Calculated properties

At the HSE06 level, wurtzite GaN with 8.33% La on the cation sublattice (zero stress, one Ga44La4N48 special quasirandom structure (SQS), single-domain) (remark: the same calculation in r2SCAN+rVV10 missed its lab check) shows a piezoelectric coefficient d33 of 3.9 pm/V, a piezoelectric coefficient d31 of -2.0 pm/V, a piezoelectric coefficient d15 of -4.1 pm/V and a d33,f of a substrate-clamped film along the c axis of 2.69 pm/V.

According to r2SCAN, wz-Zn0.67Mg0.33O with Zr and compensating vacancies on 4.17% and 4.17% of the cation lattice sites, respectively (zero stress, one Zn28Mg16Zr2O48 special quasirandom structure (SQS), single-domain) (remark: the same calculation in r2SCAN+rVV10 missed its lab check) has a piezoelectric coefficient d33 of 28.0 pm/V, a piezoelectric coefficient d31 of -10.6 pm/V, a piezoelectric coefficient d15 of -8.0 pm/V and a d33,f of a substrate-clamped film along the c axis of 12.36 pm/V.

At the r²SCAN+rVV10 level, polar Pca2₁ HfO2 with anion-site N at 3.12% and charge-compensating O vacancies at 1.56% of the O sites (fully relaxed (zero stress), Hf32O61N2 supercell, single ferroelectric domain, Voigt axes 1 ∥ long lattice vector and 3 ∥ P counted from fluorite) (remark: not checked against measurements) shows a piezoelectric coefficient d33 of -1.4 pm/V, a piezoelectric coefficient d31 of -2.1 pm/V, a piezoelectric coefficient d32 of -1.8 pm/V, a piezoelectric coefficient d15 of -1.8 pm/V, a piezoelectric coefficient d24 of 6.6 pm/V and a d33,f of a substrate-clamped film along the c axis of -2.62 pm/V.

According to r2SCAN, ZrO2 in the polar orthorhombic Pca2_1 structure doped with Si at 6.25% of cation sites and containing uncompensated O vacancies at 1.56% of O sites (stress-free, one Zr30Si2O63 SQS, monodomain, 1 = long axis, 3 = polarization direction with fluorite as the nonpolar reference) (remark: not checked against measurements) has a piezoelectric coefficient d33 of -2.6 pm/V, a piezoelectric coefficient d31 of -4.4 pm/V, a piezoelectric coefficient d32 of -1.5 pm/V, a piezoelectric coefficient d15 of -5.4 pm/V, a piezoelectric coefficient d24 of 9.9 pm/V and a d33,f of a substrate-clamped film along the c axis of -4.19 pm/V.

At the r2SCAN level, wurtzite GaN with 16.7% Yb on the cation sublattice (zero stress, one Ga40Yb8N48 special quasirandom structure (SQS), single-domain) (remark: the same calculation in r2SCAN+rVV10 missed its lab check) shows a piezoelectric coefficient d33 of 6.5 pm/V, a piezoelectric coefficient d31 of -2.9 pm/V, a piezoelectric coefficient d15 of -3.6 pm/V and a d33,f of a substrate-clamped film along the c axis of 4.28 pm/V.

According to HSE06, hexagonal wurtzite ZnO with 2.08% anion-site S doping (Zn48O47S supercell, cell relaxed to zero stress, no domain walls) (remark: the same calculation in r2SCAN+rVV10 missed its lab check) has a piezoelectric coefficient d33 of 9.8 pm/V, a piezoelectric coefficient d31 of -4.7 pm/V, a piezoelectric coefficient d15 of -10.1 pm/V and a d33,f of a substrate-clamped film along the c axis of 5.27 pm/V.

At the PBEsol level, wurtzite Al0.83Sc0.17N with 4.17% In on the cation sublattice (zero stress, one Al38Sc8In2N48 special quasirandom structure (SQS), single-domain) (remark: the same calculation in r2SCAN+rVV10 missed its lab check) shows a piezoelectric coefficient d33 of 11.3 pm/V, a piezoelectric coefficient d31 of -4.5 pm/V, a piezoelectric coefficient d15 of -3.4 pm/V and a d33,f of a substrate-clamped film along the c axis of 7.21 pm/V.

At the HSE06 level, La-doped wurtzite AlN with La on 8.33% of cation sites, filling adjacent (0001) planes one after another (Al44La4N48 supercell, cell relaxed to zero stress, no domain walls) (remark: the same calculation in r2SCAN+rVV10 missed its lab check) shows a piezoelectric coefficient d33 of 6.7 pm/V, a piezoelectric coefficient d31 of -2.7 pm/V, a piezoelectric coefficient d15 of -5.5 pm/V and a d33,f of a substrate-clamped film along the c axis of 4.90 pm/V.

According to PBEsol, ZnO (wurtzite) (stress-free, single domain) (remark: may be wrong, to judge by measurements) has a piezoelectric coefficient d33 of 11.8 pm/V, a piezoelectric coefficient d31 of -5.9 pm/V, a piezoelectric coefficient d15 of -13.8 pm/V and a d33,f of a substrate-clamped film along the c axis of 5.75 pm/V.

At the r2SCAN level, wurtzite AlN with 41.7% In on the cation sublattice (zero stress, one Al28In20N48 special quasirandom structure (SQS), single-domain) (remark: the same calculation in r2SCAN+rVV10 missed its lab check) shows a piezoelectric coefficient d33 of 5.6 pm/V, a piezoelectric coefficient d31 of -2.6 pm/V, a piezoelectric coefficient d15 of -4.6 pm/V and a d33,f of a substrate-clamped film along the c axis of 3.89 pm/V.

At the PBEsol level, oxygen-deficient ferroelectric o-phase ZrO2 (Pca2_1), uncompensated, O-site vacancy fraction 1.56% (fully relaxed (zero stress), Zr32O63 supercell, single ferroelectric domain, Voigt axes 1 ∥ long lattice vector and 3 ∥ P counted from fluorite) (remark: not checked against measurements) shows a piezoelectric coefficient d33 of -3.4 pm/V, a piezoelectric coefficient d31 of -1.7 pm/V, a piezoelectric coefficient d32 of -3.0 pm/V, a piezoelectric coefficient d15 of -2.8 pm/V, a piezoelectric coefficient d24 of 9.5 pm/V and a d33,f of a substrate-clamped film along the c axis of -5.05 pm/V.

At the LDA level, polar o-ZrO2 co-doped on the cation sublattice with Sc (3.12%) and Nb (3.12%) (stress-free, one Zr30ScNbO64 SQS, monodomain, 1 = long axis, 3 = polarization direction with fluorite as the nonpolar reference) (remark: not checked against measurements) shows a piezoelectric coefficient d33 of -3.4 pm/V, a piezoelectric coefficient d31 of -1.0 pm/V, a piezoelectric coefficient d32 of -2.9 pm/V, a piezoelectric coefficient d15 of -2.2 pm/V, a piezoelectric coefficient d24 of 9.1 pm/V and a d33,f of a substrate-clamped film along the c axis of -4.73 pm/V.

At the HSE06 level, polar orthorhombic (Pca21) Hf0.75Zr0.25O2 with La on 6.25% of the cation sites and compensating vacancies on 1.56% of the O sites (stress-free, one quasi-random Hf23Zr7La2O63 cell, single domain, axis 1 the long one and 3 along the polarization as counted from fluorite) (remark: not checked against measurements) shows a piezoelectric coefficient d33 of -1.8 pm/V, a piezoelectric coefficient d31 of -4.3 pm/V, a piezoelectric coefficient d32 of -2.0 pm/V, a piezoelectric coefficient d15 of -5.4 pm/V, a piezoelectric coefficient d24 of 5.6 pm/V and a d33,f of a substrate-clamped film along the c axis of -3.58 pm/V.

According to HSE06, Pr-doped polar orthorhombic HfO2 (Pca2₁) with Pr on 6.25% of cation sites and charge-compensating vacancies on 1.56% of O sites (stress-free, one Hf30Pr2O63 SQS, monodomain, 1 = long axis, 3 = polarization direction with fluorite as the nonpolar reference) (remark: not checked against measurements) has a piezoelectric coefficient d33 of -2.0 pm/V, a piezoelectric coefficient d31 of -4.3 pm/V, a piezoelectric coefficient d32 of -1.7 pm/V, a piezoelectric coefficient d15 of -4.9 pm/V, a piezoelectric coefficient d24 of 5.3 pm/V and a d33,f of a substrate-clamped film along the c axis of -3.64 pm/V.

According to r2SCAN, wurtzite Al0.83Sc0.17N with 2.08% La on the cation sublattice (zero stress, one Al39Sc8LaN48 special quasirandom structure (SQS), single-domain) (remark: the same calculation in r2SCAN+rVV10 missed its lab check) has a piezoelectric coefficient d33 of 10.1 pm/V, a piezoelectric coefficient d31 of -3.9 pm/V, a piezoelectric coefficient d15 of -3.4 pm/V and a d33,f of a substrate-clamped film along the c axis of 6.70 pm/V.

At the HSE06 level, Ce-doped polar orthorhombic ZrO2 (Pca2₁) with Ce on 25% of cation sites (stress-free, one Zr24Ce8O64 SQS, monodomain, 1 = long axis, 3 = polarization direction with fluorite as the nonpolar reference) (remark: not checked against measurements; the polar phase is strongly distorted; functionals disagree widely) shows a piezoelectric coefficient d33 of -0.4 pm/V and a d33,f of a substrate-clamped film along the c axis of -1.43 pm/V.

At the LDA level, wurtzite GaN with 4.17% Sr and 4.17% Hf on the cation sublattice (zero stress, one Ga44Sr2Hf2N48 special quasirandom structure (SQS), single-domain) (remark: the same calculation in r2SCAN+rVV10 missed its lab check) shows a piezoelectric coefficient d33 of 4.2 pm/V, a piezoelectric coefficient d31 of -2.0 pm/V, a piezoelectric coefficient d15 of -3.9 pm/V and a d33,f of a substrate-clamped film along the c axis of 2.92 pm/V.

According to LDA, wurtzite AlN with 25% La on the cation sublattice (zero stress, one Al36La12N48 special quasirandom structure (SQS), single-domain) (remark: the same calculation in r2SCAN+rVV10 missed its lab check) has a piezoelectric coefficient d33 of 8.3 pm/V, a piezoelectric coefficient d31 of -4.6 pm/V, a piezoelectric coefficient d15 of -10.6 pm/V and a d33,f of a substrate-clamped film along the c axis of 4.79 pm/V.

According to HSE06, polar orthorhombic (Pca21) Hf0.5Zr0.5O2 with Nb on 6.25% of the cation sites and N on 3.12% of the anion sites (stress-free, one quasi-random Hf15Zr15Nb2O62N2 cell, single domain, axis 1 the long one and 3 along the polarization as counted from fluorite) (remark: not checked against measurements) has a piezoelectric coefficient d33 of -1.4 pm/V, a piezoelectric coefficient d31 of -5.8 pm/V, a piezoelectric coefficient d32 of -2.3 pm/V, a piezoelectric coefficient d15 of -5.1 pm/V, a piezoelectric coefficient d24 of 7.4 pm/V and a d33,f of a substrate-clamped film along the c axis of -3.50 pm/V.

According to r²SCAN+rVV10, wurtzite AlN with Li on 8.33% of the cation sites and Si on 16.7% of the cation sites (stress-free, one quasi-random Al36Si8Li4N48 cell, single domain) (remark: this method missed its lab check) has a piezoelectric coefficient d33 of 4.8 pm/V, a piezoelectric coefficient d31 of -1.9 pm/V, a piezoelectric coefficient d15 of -2.5 pm/V and a d33,f of a substrate-clamped film along the c axis of 3.75 pm/V.

At the PBEsol level, polar orthorhombic (Pca21) ZrO2 with Gd on 6.25% of the cation sites and compensating vacancies on 1.56% of the O sites (stress-free, one quasi-random Zr30Gd2O63 cell, single domain, axis 1 the long one and 3 along the polarization as counted from fluorite) (remark: not checked against measurements) shows a piezoelectric coefficient d33 of -1.9 pm/V, a piezoelectric coefficient d31 of 0.1 pm/V, a piezoelectric coefficient d32 of -3.6 pm/V, a piezoelectric coefficient d15 of -0.6 pm/V, a piezoelectric coefficient d24 of 12.4 pm/V and a d33,f of a substrate-clamped film along the c axis of -3.13 pm/V.

According to r2SCAN, polar orthorhombic (Pca2_1) Hf0.5Zr0.5O2, La on 6.25% of cation sites, Ga on 6.25% of cation sites, compensating O vacancies on 3.12% of O sites (stress-free, one Hf14Zr14La2Ga2O62 SQS, monodomain, 1 = long axis, 3 = polarization direction with fluorite as the nonpolar reference) (remark: not checked against measurements) has a piezoelectric coefficient d33 of -1.9 pm/V, a piezoelectric coefficient d31 of -2.8 pm/V, a piezoelectric coefficient d32 of -2.7 pm/V, a piezoelectric coefficient d15 of -3.4 pm/V, a piezoelectric coefficient d24 of 5.4 pm/V and a d33,f of a substrate-clamped film along the c axis of -3.59 pm/V.

According to PBEsol, Yb-doped polar orthorhombic ZrO2 (Pca2₁) with Yb on 12.5% of cation sites and charge-compensating vacancies on 3.12% of O sites (stress-free, one Zr28Yb4O62 SQS, monodomain, 1 = long axis, 3 = polarization direction with fluorite as the nonpolar reference) (remark: not checked against measurements; uncertain, as one strain is very soft; functionals disagree widely) has a piezoelectric coefficient d33 of -0.6 pm/V.

At the PBEsol level, wurtzite AlN with 12.5% B and 12.5% La on the cation sublattice (zero stress, one Al36B6La6N48 special quasirandom structure (SQS), single-domain) (remark: the same calculation in r2SCAN+rVV10 missed its lab check; uncertain, as one strain is very soft) shows a piezoelectric coefficient d33 of 9.5 pm/V, a piezoelectric coefficient d31 of -3.8 pm/V and a piezoelectric coefficient d15 of -10.2 pm/V.

At the LDA level, Ge-doped polar orthorhombic ZrO2 (Pca2₁) with Ge on 6.25% of cation sites (stress-free, one Zr30Ge2O64 SQS, monodomain, 1 = long axis, 3 = polarization direction with fluorite as the nonpolar reference) (remark: not checked against measurements) shows a piezoelectric coefficient d33 of -3.2 pm/V, a piezoelectric coefficient d31 of -2.5 pm/V, a piezoelectric coefficient d32 of -3.1 pm/V, a piezoelectric coefficient d15 of -3.5 pm/V, a piezoelectric coefficient d24 of 13.3 pm/V and a d33,f of a substrate-clamped film along the c axis of -5.09 pm/V.

According to r2SCAN, Sr-doped polar orthorhombic Hf0.5Zr0.5O2 (Pca2₁) with Sr on 9.38% of cation sites and charge-compensating vacancies on 4.69% of O sites (stress-free, one Zr15Hf14Sr3O61 SQS, monodomain, 1 = long axis, 3 = polarization direction with fluorite as the nonpolar reference) (remark: not checked against measurements) has a piezoelectric coefficient d33 of -2.6 pm/V, a piezoelectric coefficient d31 of -0.7 pm/V, a piezoelectric coefficient d32 of -2.7 pm/V, a piezoelectric coefficient d15 of 3.1 pm/V, a piezoelectric coefficient d24 of 9.1 pm/V and a d33,f of a substrate-clamped film along the c axis of -3.63 pm/V.

According to PBEsol, Cd-doped polar orthorhombic HfO2 (Pca2₁) with Cd on 3.12% of cation sites and charge-compensating vacancies on 1.56% of O sites (stress-free, one Hf31CdO63 SQS, monodomain, 1 = long axis, 3 = polarization direction with fluorite as the nonpolar reference) (remark: not checked against measurements) has a piezoelectric coefficient d33 of -1.7 pm/V, a piezoelectric coefficient d31 of -2.2 pm/V, a piezoelectric coefficient d32 of -2.2 pm/V, a piezoelectric coefficient d15 of -2.1 pm/V, a piezoelectric coefficient d24 of 7.4 pm/V and a d33,f of a substrate-clamped film along the c axis of -3.15 pm/V.

At the r²SCAN+rVV10 level, wurtzite ZnO with 41.7% Cd on the cation sublattice (zero stress, one Zn28Cd20O48 special quasirandom structure (SQS), single-domain) (remark: this method missed its lab check; the gap is narrow, which makes responses unsure) shows a piezoelectric coefficient d33 of 24.1 pm/V, a piezoelectric coefficient d31 of -11.5 pm/V, a piezoelectric coefficient d15 of -22.3 pm/V and a d33,f of a substrate-clamped film along the c axis of 9.00 pm/V.

At the PBEsol level, Pca21-phase Hf0.5Zr0.5O2 with aluminum on 6.25% of its cation sites, 1.56% of its O sites vacant to compensate and a further 1.56% vacant without compensation (stress-free, one Hf15Zr15Al2O62 SQS, monodomain, 1 = long axis, 3 = polarization direction with fluorite as the nonpolar reference) (remark: not checked against measurements) shows a piezoelectric coefficient d33 of -2.7 pm/V, a piezoelectric coefficient d31 of -4.5 pm/V, a piezoelectric coefficient d32 of -1.3 pm/V, a piezoelectric coefficient d15 of -8.3 pm/V, a piezoelectric coefficient d24 of 13.1 pm/V and a d33,f of a substrate-clamped film along the c axis of -4.32 pm/V.

At the r2SCAN level, wurtzite GaN with 25% La on the cation sublattice (zero stress, one Ga36La12N48 special quasirandom structure (SQS), single-domain) (remark: the same calculation in r2SCAN+rVV10 missed its lab check) shows a piezoelectric coefficient d33 of 7.2 pm/V, a piezoelectric coefficient d31 of -4.2 pm/V, a piezoelectric coefficient d15 of -9.4 pm/V and a d33,f of a substrate-clamped film along the c axis of 3.83 pm/V.

According to r2SCAN, polar orthorhombic (Pca2_1) Hf0.5Zr0.5O2, La on 3.12% of cation sites, Al on 3.12% of cation sites, compensating O vacancies on 1.56% of O sites (stress-free, one Hf15Zr15LaAlO63 SQS, monodomain, 1 = long axis, 3 = polarization direction with fluorite as the nonpolar reference) (remark: not checked against measurements) has a piezoelectric coefficient d33 of -2.4 pm/V, a piezoelectric coefficient d31 of -2.8 pm/V, a piezoelectric coefficient d32 of -3.0 pm/V, a piezoelectric coefficient d15 of -2.9 pm/V, a piezoelectric coefficient d24 of 6.2 pm/V and a d33,f of a substrate-clamped film along the c axis of -4.09 pm/V.

According to PBEsol, polar orthorhombic (Pca21) ZrO2 with Ce on 3.12% of the cation sites (stress-free, one quasi-random Zr31CeO64 cell, single domain, axis 1 the long one and 3 along the polarization as counted from fluorite) (remark: not checked against measurements) has a piezoelectric coefficient d33 of -2.8 pm/V, a piezoelectric coefficient d31 of -2.2 pm/V, a piezoelectric coefficient d32 of -3.1 pm/V, a piezoelectric coefficient d15 of -2.9 pm/V, a piezoelectric coefficient d24 of 9.7 pm/V and a d33,f of a substrate-clamped film along the c axis of -4.51 pm/V.